DFT results

compound; symmetry; system; method; remark; top zone-centre optical mode [1/cm]
Na2Al2STeSe2; C2; -; r2SCAN; without LO-TO splitting; 430
rhombohedral AgAlTe₂; R3̄m; -; r²SCAN+D3(BJ)-ATM; without LO-TO splitting; 312
tetragonal AgIn₂BiS₂; I4̄m2; -; PET-MAD-S 1.6 (machine-learned potential); without LO-TO splitting; 270
rhombohedral K₄CdAs₂; R3̄m; -; r2SCAN; without LO-TO splitting; 258
tetragonal PbCl₄; I4̄2m; 3 GPa; r²SCAN+D3(BJ); without LO-TO splitting; 348
tetragonal Pd₂AuCu; P4/mmm; -; PET-OMat-S (machine-learned potential); without LO-TO splitting; 201
tetragonal MgNiO₂; I4₁/amd; biaxially strained by -1% in the (001) plane; PBEsol; "not the ground state; without LO-TO splitting"; 514
rhombohedral ordered TiGa₀.₅Al₁.₅; R3̄m; -; PBEsol; without LO-TO splitting; 542
cubic MgPd₂Ga; Fm3̄m; -; PET-OMAD-S (machine-learned potential); without LO-TO splitting; 288
TlCoCl3; P63/mmc; -0.8% biaxial strain in the (10-10) plane; r2SCAN; "doubtful: the cells may be in different spin or electronic states, so their differences needn't come from the stated change; without LO-TO splitting"; 289
rhombohedral Pd₃Si₂; R3̄m; biaxially strained by +2.4% in the (0001) plane; PBEsol; without LO-TO splitting; 377
tetragonal MgZrNi₂; P4/mmm; -; GAM; without LO-TO splitting; 300
Pb4Cd2Se5Te; P-3m1; -; MACE-MPA-0 (machine-learned potential); without LO-TO splitting; 166
tetragonal Cs₄H₃F; I4/mmm; -; HSE06; without LO-TO splitting; 566
rhombohedral ReB₂; R3̄m; biaxially strained by -1.6% in the (101̄0) plane; r2SCAN; without LO-TO splitting; 909
HfZrWC2; R3m; -; PBEsol; without LO-TO splitting; 624
monoclinic KAgZn₃O₄; Cm; -; r2SCAN; without LO-TO splitting; 603
cubic Ba₂GaTaO₆; Fm3̄m; -; r2SCAN; without LO-TO splitting; 790
tetragonal RhAg₄; I4/m; -1.2% uniaxial deformation along [001]; PBEsol; without LO-TO splitting; 181
tetragonal LaRu₂Si₂B; P4/mmm; -; PBEsol; without LO-TO splitting; 585
SrGaN; P4/nmm; -2% uniaxial strain along [100]; MACE-MPA-0 (machine-learned potential); without LO-TO splitting; 612
tetragonal NaZnAsO₄; I4̄; uniaxial [100] strain of +2%, laterally clamped; r2SCAN; without LO-TO splitting; 836
cubic NbRuP; F4̄3m; -; LDA; without LO-TO splitting; 292
rhombohedral BaGa₂As₂O₇; R32; -; MACE-MPA-0 (machine-learned potential); without LO-TO splitting; 870
orthorhombic In₂CuAu; Amm2; -; HSE06; without LO-TO splitting; 145
orthorhombic Ag₂PbSTe₂; Cmc2₁; -; r2SCAN; without LO-TO splitting; 230
tetragonal Cs₂PbCl₂I₂; I4/mmm; -; PBEsol; without LO-TO splitting; 144
tetragonal ordered AlP₀.₄As₀.₆; I4̄m2; (110)-plane biaxial strain: +2%, cell clamped out of plane; PBEsol; without LO-TO splitting; 424
TiAu4; I4/m; +0.75% uniaxial strain along [100]; MACE-MPA-0 (machine-learned potential); without LO-TO splitting; 178
CoB; Pnma; +1.6% biaxial strain in the (001) plane, other dimensions held; HISS; without LO-TO splitting; 699
tetragonal In₇NP₆; I4̄m2; -; PET-OMAD-S (machine-learned potential); without LO-TO splitting; 402
tetragonal Ca₃PbS₄; P4/mmm; 4 GPa; PBEsol; without LO-TO splitting; 290